First-principles data

formula; symmetry; functional; remark; formation enthalpy [eV atom⁻¹]
KLaSn2Se6; P4/mmm; PBE; doubtful: it includes the strain energy of another functional's geometry; -0.8
tetragonal ordered Ba₀.₅Sr₀.₅Hf₀.₅Ti₀.₅O₃; P4/nmm; r2SCAN; -; -3.5